## Au(111) + 6.9 O/nm² (adsorbed on the bare surface), cell area 0.87 nm²
r2SCAN+rVV10 results
remark: a rebuilt layer, which a real surface needn't reach; from a provisional projection
average O–Au ICOHP of added O bonded to 3 Au: -2.73 eV
mean oxygen–gold bond order (ICOBI) for added oxygen bound to 3 Au: 0.37